Relaxed structures from a DFT study of Ga at the Σ5 (310)[001] symmetric tilt grain boundary in bcc Mo

They can include metastable forms and reference structures, such as a clean host or a free molecule. Learned potentials proposed many of the starting structures, and made any amorphous part.

A periodic cell (GaMo129), relaxed in r2SCAN with the first 15 atoms held:
130
Lattice="7.8769 4.9818 0 -7.8769 4.9818 0 0 0 26.3914" pbc="T T T"
Mo -4.726 4.444 0
Mo -1.575 4.444 0
Mo 1.575 4.444 0
Mo 4.726 4.444 0
Mo 0 9.426 0
Mo -1.998 1.502 1.194
Mo 1.153 1.502 1.194
Mo -3.573 6.484 1.194
Mo -0.422 6.484 1.194
Mo 2.728 6.484 1.194
Mo -1.153 1.502 25.198
Mo 1.998 1.502 25.198
Mo -2.728 6.484 25.198
Mo 0.422 6.484 25.198
Mo 3.573 6.484 25.198
Mo -3.467 3.5 2.114
Mo -0.317 3.5 2.115
Mo 2.834 3.501 2.116
Mo -1.892 8.482 2.113
Mo 1.259 8.483 2.116
Mo -0.335 0.491 3.112
Mo -5.06 5.472 3.107
Mo -1.91 5.474 3.114
Mo 1.239 5.472 3.107
Mo 4.391 5.471 3.113
Mo -1.9 2.501 4.116
Mo 1.25 2.503 4.117
Mo -3.476 7.481 4.12
Mo -0.326 7.481 4.117
Mo 2.826 7.485 4.118
Mo -6.626 4.489 5.105
Mo -3.474 4.487 5.102
Mo -0.323 4.489 5.103
Mo 2.83 4.487 5.106
Mo 5.979 4.486 5.101
Mo -0.324 1.497 6.095
Mo -5.045 6.477 6.091
Mo -1.899 6.483 6.112
Mo 1.248 6.476 6.087
Mo 4.401 6.478 6.097
Mo -5.048 3.494 7.107
Mo -1.9 3.497 7.102
Mo 1.254 3.495 7.108
Mo 4.404 3.494 7.099
Mo -0.326 8.473 7.091
Mo -6.615 5.487 8.093
Mo -3.472 5.489 8.097
Mo -0.319 5.487 8.095
Mo 2.828 5.486 8.097
Mo 5.979 5.492 8.09
Mo -3.467 2.493 9.081
Mo -0.32 2.499 9.081
Mo 2.83 2.484 9.08
Mo -1.899 7.486 9.125
Mo 1.261 7.459 9.067
Mo -0.288 9.507 10.027
Mo -5.041 4.501 10.087
Mo -1.905 4.483 10.093
Mo 1.253 4.493 10.088
Mo 4.387 4.508 10.073
Mo -1.878 1.457 11.101
Mo 1.269 1.496 11.095
Mo -3.455 6.458 11.096
Mo -0.296 6.458 11.069
Mo 2.838 6.47 11.09
Ga -1.877 8.497 11.93
Mo -3.57 3.462 12
Mo -0.405 3.485 11.996
Mo 2.759 3.477 12
Mo 1.146 8.474 11.984
Mo -0.011 0.521 13.198
Mo -4.712 5.511 13.197
Mo -1.573 5.51 13.188
Mo 1.569 5.505 13.201
Mo 4.721 5.489 13.232
Mo -2.74 3.47 14.384
Mo 0.404 3.459 14.388
Mo 3.542 3.462 14.398
Mo -1.195 8.416 14.404
Mo 1.999 8.439 14.375
Mo -1.278 1.468 15.304
Mo 1.872 1.46 15.302
Mo -2.855 6.441 15.316
Mo 0.301 6.456 15.296
Mo 3.46 6.451 15.294
Mo -4.411 4.478 16.301
Mo -1.25 4.479 16.306
Mo 1.898 4.481 16.301
Mo 5.054 4.472 16.303
Mo 0.308 9.451 16.288
Mo -2.834 2.468 17.308
Mo 0.317 2.464 17.308
Mo 3.468 2.47 17.316
Mo -1.257 7.452 17.316
Mo 1.889 7.456 17.311
Mo -5.981 5.472 18.295
Mo -2.828 5.468 18.298
Mo 0.32 5.47 18.296
Mo 3.471 5.47 18.291
Mo 6.62 5.468 18.292
Mo -4.405 3.48 19.287
Mo -1.255 3.479 19.287
Mo 1.896 3.482 19.288
Mo 5.049 3.478 19.289
Mo 0.322 8.463 19.282
Mo 0.321 1.482 20.297
Mo -4.407 6.463 20.295
Mo -1.254 6.463 20.298
Mo 1.897 6.464 20.297
Mo 5.047 6.464 20.297
Mo -5.977 4.475 21.29
Mo -2.826 4.474 21.29
Mo 0.324 4.475 21.29
Mo 3.474 4.475 21.289
Mo 6.625 4.475 21.29
Mo -1.25 2.491 22.274
Mo 1.9 2.491 22.273
Mo -2.825 7.473 22.274
Mo 0.326 7.474 22.273
Mo 3.476 7.473 22.273
Mo 0.334 0.484 23.28
Mo -4.392 5.466 23.28
Mo -1.241 5.466 23.28
Mo 1.909 5.466 23.28
Mo 5.06 5.466 23.281
Mo -2.834 3.497 24.28
Mo 0.316 3.496 24.28
Mo 3.468 3.496 24.279
Mo -1.258 8.479 24.28
Mo 1.892 8.478 24.28

A periodic cell (GaMo129), relaxed in r2SCAN with the first 15 atoms held:
130
Lattice="7.8769 4.9818 0 -7.8769 4.9818 0 0 0 26.3914" pbc="T T T"
Mo -4.726 4.444 0
Mo -1.575 4.444 0
Mo 1.575 4.444 0
Mo 4.726 4.444 0
Mo 0 9.426 0
Mo -1.998 1.502 1.194
Mo 1.153 1.502 1.194
Mo -3.573 6.484 1.194
Mo -0.422 6.484 1.194
Mo 2.728 6.484 1.194
Mo -1.153 1.502 25.198
Mo 1.998 1.502 25.198
Mo -2.728 6.484 25.198
Mo 0.422 6.484 25.198
Mo 3.573 6.484 25.198
Mo -3.472 3.497 2.113
Mo -0.322 3.497 2.114
Mo 2.828 3.498 2.114
Mo -1.898 8.479 2.112
Mo 1.254 8.48 2.114
Mo -0.341 0.485 3.11
Mo -5.067 5.468 3.11
Mo -1.917 5.468 3.11
Mo 1.235 5.468 3.11
Mo 4.385 5.467 3.112
Mo -1.91 2.495 4.116
Mo 1.24 2.495 4.116
Mo -3.486 7.476 4.118
Mo -0.334 7.476 4.117
Mo 2.817 7.476 4.115
Mo -6.637 4.481 5.101
Mo -3.485 4.479 5.1
Mo -0.334 4.478 5.101
Mo 2.816 4.481 5.102
Mo 5.966 4.48 5.1
Mo -0.34 1.488 6.095
Mo -5.066 6.473 6.095
Mo -1.914 6.469 6.09
Mo 1.236 6.469 6.092
Mo 4.386 6.469 6.095
Mo -5.067 3.486 7.097
Mo -1.915 3.487 7.106
Mo 1.232 3.488 7.102
Mo 4.386 3.487 7.105
Mo -0.341 8.468 7.102
Mo -6.643 5.478 8.099
Mo -3.49 5.473 8.085
Mo -0.338 5.476 8.09
Mo 2.813 5.475 8.102
Mo 5.964 5.477 8.098
Mo -3.491 2.474 9.077
Mo -0.334 2.48 9.083
Mo 2.811 2.481 9.085
Mo -1.91 7.461 9.07
Mo 1.244 7.462 9.069
Mo -5.083 4.478 10.077
Mo -1.934 4.484 10.083
Mo 1.225 4.49 10.094
Mo 4.383 4.492 10.091
Mo -0.351 9.472 10.089
Mo -3.495 6.452 11.048
Mo -1.895 1.477 11.097
Mo 1.243 1.476 11.088
Mo -0.321 6.468 11.051
Mo 2.836 6.462 11.098
Mo -3.58 3.469 12.003
Mo -0.434 3.488 12.002
Mo 2.723 3.477 12.008
Mo -2.011 8.432 12.005
Mo 1.143 8.441 11.998
Mo 0.015 0.518 13.195
Mo -4.708 5.489 13.187
Mo 1.564 5.489 13.204
Mo 4.718 5.499 13.193
Ga -1.575 5.617 13.194
Mo -2.713 3.488 14.392
Mo 0.433 3.467 14.39
Mo 3.588 3.457 14.395
Mo -1.134 8.431 14.388
Mo 2.008 8.457 14.385
Mo -1.252 1.477 15.293
Mo 1.896 1.481 15.295
Mo -2.824 6.468 15.341
Mo 0.348 6.452 15.343
Mo 3.489 6.459 15.302
Mo -4.374 4.492 16.299
Mo -1.215 4.486 16.31
Mo 1.934 4.481 16.314
Mo 5.078 4.492 16.303
Mo 0.343 9.477 16.3
Mo -2.814 2.481 17.308
Mo 0.343 2.476 17.314
Mo 3.485 2.481 17.323
Mo -1.239 7.462 17.322
Mo 1.917 7.464 17.305
Mo -5.96 5.477 18.291
Mo -2.809 5.477 18.305
Mo 0.342 5.475 18.308
Mo 3.495 5.479 18.294
Mo 6.642 5.479 18.295
Mo -4.383 3.488 19.29
Mo -1.236 3.488 19.285
Mo 1.916 3.488 19.296
Mo 5.068 3.487 19.289
Mo 0.341 8.47 19.286
Mo 0.339 1.487 20.297
Mo -4.386 6.47 20.299
Mo -1.236 6.47 20.301
Mo 1.915 6.473 20.297
Mo 5.065 6.469 20.297
Mo -5.963 4.48 21.29
Mo -2.813 4.477 21.291
Mo 0.337 4.478 21.293
Mo 3.489 4.481 21.291
Mo 6.64 4.48 21.292
Mo -1.239 2.495 22.275
Mo 1.911 2.494 22.277
Mo -2.814 7.476 22.275
Mo 0.337 7.477 22.274
Mo 3.489 7.477 22.276
Mo 0.341 0.486 23.28
Mo -4.386 5.468 23.282
Mo -1.235 5.468 23.282
Mo 1.916 5.468 23.281
Mo 5.067 5.467 23.281
Mo -2.829 3.497 24.28
Mo 0.321 3.497 24.28
Mo 3.472 3.497 24.279
Mo -1.253 8.479 24.282
Mo 1.898 8.479 24.279

A periodic cell (GaMo129), relaxed in r2SCAN with the first 15 atoms held:
130
Lattice="7.8769 4.9818 0 -7.8769 4.9818 0 0 0 26.3914" pbc="T T T"
Mo -4.726 4.444 0
Mo -1.575 4.444 0
Mo 1.575 4.444 0
Mo 4.726 4.444 0
Mo 0 9.426 0
Mo -1.998 1.502 1.194
Mo 1.153 1.502 1.194
Mo -3.573 6.484 1.194
Mo -0.422 6.484 1.194
Mo 2.728 6.484 1.194
Mo -1.153 1.502 25.198
Mo 1.998 1.502 25.198
Mo -2.728 6.484 25.198
Mo 0.422 6.484 25.198
Mo 3.573 6.484 25.198
Mo -3.471 3.496 2.115
Mo -0.321 3.495 2.109
Mo 2.831 3.495 2.115
Mo -1.895 8.478 2.114
Mo 1.256 8.478 2.107
Mo -0.338 0.485 3.111
Mo -5.065 5.464 3.112
Mo -1.913 5.465 3.112
Mo 1.239 5.467 3.111
Mo 4.389 5.465 3.111
Mo -1.903 2.493 4.116
Mo 1.25 2.493 4.119
Mo -3.481 7.473 4.116
Mo -0.331 7.474 4.121
Mo 2.822 7.475 4.117
Mo -6.626 4.475 5.095
Mo -3.478 4.481 5.111
Mo -0.331 4.475 5.096
Mo 2.822 4.476 5.104
Mo 5.973 4.476 5.103
Mo -0.329 1.482 6.1
Mo -5.055 6.465 6.085
Mo -1.905 6.466 6.09
Mo 1.244 6.464 6.098
Mo 4.395 6.466 6.094
Mo -5.058 3.483 7.099
Mo -1.903 3.482 7.093
Mo 1.245 3.481 7.101
Mo 4.396 3.485 7.096
Mo -0.327 8.462 7.101
Mo -6.632 5.463 8.086
Mo -3.477 5.482 8.126
Mo -0.317 5.463 8.091
Mo 2.827 5.478 8.103
Mo 5.973 5.479 8.097
Mo -3.478 2.451 9.083
Mo -0.332 2.47 9.078
Mo 2.8 2.488 9.051
Mo 1.25 7.449 9.079
Mo -1.875 7.473 9.052
Mo -1.884 4.443 10.051
Mo -5.078 4.453 10.064
Mo 1.251 4.49 10.094
Mo 4.385 4.454 10.096
Mo -0.334 9.473 10.092
Ga -3.451 6.422 11.044
Mo -1.873 1.467 11.09
Mo 1.31 1.47 11.077
Mo -0.363 6.459 11.088
Mo 2.833 6.466 11.106
Mo -3.538 3.522 11.977
Mo -0.399 3.467 11.995
Mo 2.726 3.467 12.018
Mo -2.004 8.469 12.029
Mo 1.154 8.452 12.003
Mo -0.015 0.545 13.179
Mo -1.554 5.479 13.22
Mo 1.58 5.511 13.207
Mo 4.73 5.531 13.189
Mo -4.727 5.548 13.251
Mo -2.735 3.459 14.392
Mo 0.418 3.478 14.394
Mo 3.565 3.501 14.406
Mo -1.149 8.456 14.38
Mo 1.999 8.484 14.377
Mo -1.256 1.479 15.317
Mo 1.895 1.486 15.306
Mo -2.835 6.469 15.293
Mo 0.317 6.464 15.309
Mo 3.465 6.471 15.306
Mo -4.389 4.498 16.307
Mo -1.245 4.494 16.307
Mo 1.907 4.497 16.311
Mo 5.064 4.495 16.311
Mo 0.338 9.48 16.307
Mo -2.824 2.485 17.316
Mo 0.325 2.488 17.318
Mo 3.478 2.487 17.311
Mo -1.248 7.466 17.31
Mo 1.903 7.47 17.309
Mo -5.973 5.483 18.295
Mo -2.822 5.483 18.293
Mo 0.328 5.484 18.3
Mo 3.479 5.484 18.298
Mo 6.629 5.482 18.301
Mo -4.399 3.493 19.29
Mo -1.247 3.492 19.29
Mo 1.905 3.493 19.292
Mo 5.056 3.492 19.29
Mo 0.328 8.473 19.289
Mo 0.328 1.491 20.299
Mo -4.397 6.474 20.299
Mo -1.246 6.473 20.298
Mo 1.904 6.475 20.297
Mo 5.055 6.474 20.3
Mo -5.972 4.483 21.291
Mo -2.821 4.484 21.291
Mo 0.33 4.482 21.293
Mo 3.481 4.484 21.292
Mo 6.632 4.482 21.292
Mo -1.245 2.498 22.275
Mo 1.905 2.497 22.276
Mo -2.821 7.48 22.276
Mo 0.329 7.479 22.274
Mo 3.481 7.481 22.276
Mo 0.337 0.488 23.282
Mo -4.389 5.47 23.282
Mo -1.24 5.47 23.281
Mo 1.911 5.471 23.281
Mo 5.062 5.47 23.282
Mo -2.833 3.499 24.281
Mo 0.318 3.498 24.281
Mo 3.468 3.499 24.28
Mo -1.258 8.48 24.28
Mo 1.894 8.48 24.281

A periodic cell (GaMo129), relaxed in r2SCAN with the first 15 atoms held:
130
Lattice="7.8769 4.9818 0 -7.8769 4.9818 0 0 0 26.3914" pbc="T T T"
Mo -4.726 4.444 0
Mo -1.575 4.444 0
Mo 1.575 4.444 0
Mo 4.726 4.444 0
Mo 0 9.426 0
Mo -1.998 1.502 1.194
Mo 1.153 1.502 1.194
Mo -3.573 6.484 1.194
Mo -0.422 6.484 1.194
Mo 2.728 6.484 1.194
Mo -1.153 1.502 25.198
Mo 1.998 1.502 25.198
Mo -2.728 6.484 25.198
Mo 0.422 6.484 25.198
Mo 3.573 6.484 25.198
Mo -3.471 3.501 2.115
Mo -0.321 3.497 2.112
Mo 2.83 3.5 2.115
Mo -1.896 8.479 2.118
Mo 1.256 8.479 2.118
Mo -0.339 0.488 3.111
Mo -5.067 5.472 3.117
Mo -1.916 5.47 3.112
Mo 1.235 5.468 3.113
Mo 4.39 5.471 3.113
Mo -1.908 2.497 4.121
Mo 1.243 2.495 4.121
Mo -3.481 7.478 4.114
Mo -0.334 7.483 4.127
Mo 2.813 7.479 4.114
Mo -6.637 4.48 5.1
Mo -3.485 4.479 5.109
Mo -0.333 4.481 5.102
Mo 2.818 4.482 5.109
Mo 5.971 4.48 5.099
Mo -0.336 1.491 6.09
Mo -5.06 6.472 6.098
Mo -1.912 6.471 6.091
Mo 1.242 6.473 6.095
Mo 4.387 6.471 6.096
Mo -5.059 3.482 7.098
Mo -1.91 3.498 7.106
Mo 1.239 3.497 7.103
Mo 4.383 3.483 7.096
Mo -0.339 8.474 7.133
Mo -6.618 5.494 8.076
Mo -3.482 5.481 8.099
Mo -0.333 5.457 8.098
Mo 2.812 5.477 8.097
Mo 5.937 5.498 8.058
Mo -0.333 2.442 9.101
Mo -3.482 2.491 9.08
Mo 2.811 2.487 9.086
Mo -1.94 7.431 9.056
Mo 1.259 7.447 9.07
Ga -0.366 9.475 10.041
Mo -5.103 4.492 10.083
Mo -1.926 4.495 10.091
Mo 1.245 4.492 10.088
Mo 4.427 4.495 10.082
Mo -1.902 1.509 11.105
Mo 1.272 1.496 11.113
Mo -3.469 6.464 11.092
Mo -0.328 6.491 11.057
Mo 2.829 6.465 11.082
Mo -3.579 3.48 11.998
Mo -0.414 3.501 12.002
Mo 2.741 3.491 11.998
Mo 1.174 8.427 12.011
Mo -2.001 8.46 12.015
Mo 0.009 0.524 13.191
Mo -4.725 5.528 13.198
Mo -1.571 5.533 13.19
Mo 1.588 5.526 13.192
Mo 4.738 5.516 13.192
Mo -2.721 3.481 14.38
Mo 0.437 3.478 14.384
Mo 3.58 3.468 14.387
Mo -1.158 8.448 14.386
Mo 2.001 8.455 14.374
Mo -1.252 1.476 15.291
Mo 1.897 1.471 15.306
Mo -2.828 6.459 15.312
Mo 0.325 6.46 15.308
Mo 3.477 6.459 15.308
Mo -4.384 4.489 16.306
Mo -1.233 4.487 16.299
Mo 1.917 4.49 16.304
Mo 5.068 4.492 16.306
Mo 0.341 9.472 16.304
Mo -2.816 2.482 17.309
Mo 0.334 2.48 17.308
Mo 3.485 2.481 17.312
Mo -1.241 7.462 17.309
Mo 1.91 7.463 17.309
Mo -5.968 5.479 18.296
Mo -2.816 5.478 18.296
Mo 0.334 5.476 18.296
Mo 3.486 5.478 18.296
Mo 6.636 5.479 18.292
Mo -4.392 3.487 19.288
Mo -1.241 3.488 19.286
Mo 1.909 3.488 19.288
Mo 5.059 3.488 19.288
Mo 0.334 8.47 19.286
Mo 0.334 1.488 20.297
Mo -4.392 6.47 20.296
Mo -1.242 6.471 20.297
Mo 1.908 6.471 20.296
Mo 5.059 6.471 20.296
Mo -5.967 4.48 21.29
Mo -2.816 4.48 21.289
Mo 0.334 4.48 21.289
Mo 3.485 4.48 21.29
Mo 6.636 4.481 21.289
Mo -1.243 2.496 22.273
Mo 1.907 2.495 22.274
Mo -2.818 7.478 22.274
Mo 0.333 7.478 22.274
Mo 3.483 7.478 22.274
Mo 0.338 0.487 23.28
Mo -4.388 5.469 23.28
Mo -1.237 5.469 23.279
Mo 1.913 5.469 23.281
Mo 5.065 5.47 23.28
Mo -2.831 3.498 24.279
Mo 0.32 3.498 24.278
Mo 3.47 3.498 24.28
Mo -1.256 8.481 24.28
Mo 1.894 8.48 24.28

A periodic cell (GaMo130), relaxed in r2SCAN with the first 15 atoms held:
131
Lattice="7.8769 4.9818 0 -7.8769 4.9818 0 0 0 26.3914" pbc="T T T"
Mo -4.726 4.444 0
Mo -1.575 4.444 0
Mo 1.575 4.444 0
Mo 4.726 4.444 0
Mo 0 9.426 0
Mo -1.998 1.502 1.194
Mo 1.153 1.502 1.194
Mo -3.573 6.484 1.194
Mo -0.422 6.484 1.194
Mo 2.728 6.484 1.194
Mo -1.153 1.502 25.198
Mo 1.998 1.502 25.198
Mo -2.728 6.484 25.198
Mo 0.422 6.484 25.198
Mo 3.573 6.484 25.198
Mo -3.455 3.497 2.099
Mo -0.305 3.497 2.098
Mo 2.845 3.498 2.098
Mo -1.88 8.479 2.097
Mo 1.271 8.479 2.096
Mo -0.32 0.487 3.094
Mo -5.046 5.468 3.091
Mo -1.895 5.467 3.095
Mo 1.256 5.468 3.094
Mo 4.406 5.468 3.093
Mo -1.879 2.497 4.094
Mo 1.273 2.498 4.093
Mo -3.453 7.479 4.092
Mo -0.302 7.479 4.095
Mo 2.847 7.481 4.095
Mo -6.598 4.479 5.067
Mo -3.445 4.483 5.076
Mo -0.297 4.484 5.075
Mo 2.854 4.485 5.073
Mo 6.006 4.483 5.073
Mo -0.291 1.494 6.061
Mo -5.016 6.471 6.051
Mo -1.864 6.475 6.061
Mo 1.283 6.474 6.064
Mo 4.433 6.477 6.058
Mo -5.014 3.492 7.068
Mo -1.86 3.496 7.066
Mo 1.288 3.492 7.063
Mo 4.444 3.493 7.054
Mo -0.285 8.469 7.065
Mo -6.576 5.471 8.028
Mo -3.425 5.482 8.057
Mo -0.278 5.482 8.064
Mo 2.871 5.493 8.055
Mo 6.035 5.49 8.052
Mo -3.422 2.491 9.036
Mo -0.273 2.49 9.034
Mo 2.89 2.483 8.992
Mo -1.838 7.462 9.035
Mo 1.303 7.468 9.044
Mo -4.992 4.481 10.045
Mo 1.299 4.502 10.025
Mo 4.502 4.533 9.978
Mo -0.271 9.461 10.04
Mo -1.853 4.491 10.052
Mo 1.325 1.444 10.894
Mo -3.39 6.444 11.039
Mo -1.821 1.49 11.063
Mo -0.262 6.458 11.069
Mo 2.869 6.49 11.058
Mo 3.039 3.614 11.761
Mo -3.486 3.45 11.967
Mo -0.362 3.511 11.982
Mo -1.907 8.449 11.966
Mo 1.215 8.45 11.978
Mo -0.077 0.433 13.21
Ga 1.577 2.338 13.196
Mo -4.642 5.416 13.181
Mo 1.58 5.419 13.194
Mo -1.587 5.546 13.198
Mo 4.747 5.546 13.191
Mo -2.813 3.465 14.427
Mo 3.517 3.51 14.411
Mo -1.236 8.431 14.426
Mo 1.941 8.446 14.416
Mo 0.118 3.614 14.633
Mo -2.901 6.472 15.329
Mo 0.286 6.49 15.334
Mo 3.418 6.458 15.324
Mo -1.331 1.462 15.352
Mo 1.829 1.444 15.498
Mo 5.006 4.492 16.34
Mo 0.267 9.465 16.347
Mo -4.453 4.481 16.352
Mo -1.349 4.536 16.413
Mo 1.854 4.504 16.368
Mo 1.852 7.47 17.349
Mo -2.884 2.481 17.356
Mo 0.267 2.484 17.4
Mo 3.429 2.492 17.359
Mo -1.3 7.474 17.356
Mo -2.881 5.491 18.343
Mo 0.282 5.494 18.339
Mo 3.433 5.483 18.329
Mo 6.58 5.484 18.337
Mo -6.023 5.473 18.366
Mo -4.442 3.488 19.327
Mo -1.293 3.494 19.338
Mo 1.863 3.492 19.33
Mo 5.011 3.498 19.326
Mo 0.288 8.475 19.324
Mo 0.289 1.49 20.342
Mo -4.435 6.476 20.331
Mo -1.283 6.477 20.334
Mo 1.868 6.474 20.328
Mo 5.014 6.477 20.33
Mo -6 4.479 21.326
Mo -2.851 4.484 21.32
Mo 0.301 4.485 21.319
Mo 3.452 4.484 21.318
Mo 6.601 4.483 21.318
Mo -1.271 2.498 22.302
Mo 1.88 2.499 22.301
Mo -2.845 7.48 22.298
Mo 0.305 7.481 22.297
Mo 3.454 7.479 22.298
Mo 0.321 0.487 23.301
Mo -4.405 5.47 23.298
Mo -1.255 5.469 23.299
Mo 1.895 5.47 23.298
Mo 5.046 5.468 23.296
Mo -2.846 3.496 24.297
Mo 0.305 3.498 24.296
Mo 3.455 3.497 24.297
Mo -1.271 8.479 24.295
Mo 1.88 8.479 24.299

A periodic cell (GaMo130), relaxed in r2SCAN with the first 15 atoms held:
131
Lattice="7.8769 4.9818 0 -7.8769 4.9818 0 0 0 26.3914" pbc="T T T"
Mo -4.726 4.444 0
Mo -1.575 4.444 0
Mo 1.575 4.444 0
Mo 4.726 4.444 0
Mo 0 9.426 0
Mo -1.998 1.502 1.194
Mo 1.153 1.502 1.194
Mo -3.573 6.484 1.194
Mo -0.422 6.484 1.194
Mo 2.728 6.484 1.194
Mo -1.153 1.502 25.198
Mo 1.998 1.502 25.198
Mo -2.728 6.484 25.198
Mo 0.422 6.484 25.198
Mo 3.573 6.484 25.198
Mo -3.496 3.486 2.099
Mo -0.346 3.486 2.101
Mo 2.805 3.487 2.097
Mo -1.921 8.469 2.098
Mo 1.23 8.469 2.097
Mo -0.381 0.469 3.092
Mo -5.107 5.452 3.089
Mo -1.955 5.453 3.09
Mo 1.196 5.453 3.094
Mo 4.346 5.451 3.094
Mo -1.969 2.475 4.095
Mo 1.181 2.475 4.095
Mo -3.544 7.456 4.097
Mo -0.393 7.455 4.097
Mo 2.758 7.454 4.096
Mo -3.559 4.45 5.066
Mo -6.71 4.452 5.067
Mo -0.408 4.453 5.073
Mo 2.743 4.455 5.072
Mo 5.893 4.458 5.073
Mo -0.429 1.457 6.066
Mo -5.154 6.436 6.057
Mo -2.002 6.439 6.055
Mo 1.149 6.44 6.064
Mo 4.299 6.437 6.067
Mo -5.176 3.444 7.068
Mo -2.029 3.454 7.068
Mo 1.125 3.459 7.065
Mo 4.279 3.452 7.069
Mo -0.448 8.426 7.068
Mo -6.771 5.427 8.026
Mo -3.611 5.423 8.018
Mo -0.454 5.426 8.051
Mo 2.699 5.431 8.06
Mo 5.838 5.438 8.058
Mo -3.625 2.434 9.047
Mo 2.665 2.444 9.006
Mo -0.499 2.458 9.027
Mo -2.045 7.427 9.016
Mo 1.103 7.414 9.034
Mo -5.265 4.392 10.028
Mo -0.499 9.402 10.046
Mo -2.087 4.42 10.058
Mo 1.109 4.445 10.066
Mo 4.256 4.425 10.063
Mo 0.991 1.497 10.887
Mo -3.727 6.377 10.864
Mo -2.054 1.45 11.031
Mo -0.473 6.353 10.988
Mo 2.722 6.386 11.028
Mo 2.661 3.378 12.041
Mo -0.588 3.516 12.034
Mo -2.108 8.364 12.019
Mo -3.807 3.426 12.066
Mo 0.929 8.275 12.05
Ga -5.519 5.438 12.693
Mo -0.205 0.532 13.11
Mo 4.738 5.544 13.184
Mo 1.784 5.558 13.267
Mo -3.266 6.198 13.336
Mo -0.861 5.788 13.466
Mo 0.589 3.457 14.391
Mo -2.535 3.593 14.353
Mo -1.127 8.51 14.436
Mo 2.154 8.537 14.43
Mo 3.68 3.549 14.453
Mo -1.136 1.549 15.312
Mo 2.099 1.511 15.278
Mo 3.627 6.561 15.339
Mo 0.548 6.572 15.465
Mo -2.587 6.53 15.637
Mo -4.212 4.543 16.333
Mo 0.49 9.555 16.311
Mo -1.046 4.502 16.375
Mo 2.056 4.544 16.355
Mo 5.189 4.562 16.378
Mo -2.676 2.543 17.339
Mo 0.477 2.521 17.338
Mo 3.594 2.546 17.39
Mo -1.071 7.544 17.417
Mo 2.061 7.529 17.369
Mo -5.846 5.532 18.319
Mo 3.607 5.535 18.34
Mo 6.759 5.536 18.323
Mo -2.692 5.507 18.398
Mo 0.467 5.516 18.362
Mo -4.282 3.531 19.321
Mo -1.132 3.523 19.333
Mo 2.012 3.526 19.328
Mo 5.164 3.534 19.345
Mo 0.452 8.523 19.333
Mo 0.422 1.525 20.324
Mo -4.308 6.504 20.338
Mo -1.153 6.505 20.344
Mo 1.998 6.505 20.338
Mo 5.148 6.509 20.325
Mo -5.896 4.511 21.314
Mo -2.744 4.502 21.334
Mo 0.408 4.505 21.323
Mo 3.557 4.51 21.32
Mo 6.708 4.512 21.318
Mo -1.184 2.516 22.297
Mo 1.966 2.517 22.297
Mo -2.761 7.5 22.302
Mo 0.393 7.503 22.3
Mo 3.543 7.501 22.296
Mo 0.377 0.502 23.296
Mo -4.35 5.484 23.301
Mo -1.198 5.483 23.302
Mo 1.953 5.483 23.3
Mo 5.104 5.484 23.294
Mo -2.81 3.502 24.299
Mo 0.342 3.503 24.295
Mo 3.493 3.505 24.293
Mo -1.233 8.487 24.294
Mo 1.917 8.486 24.291
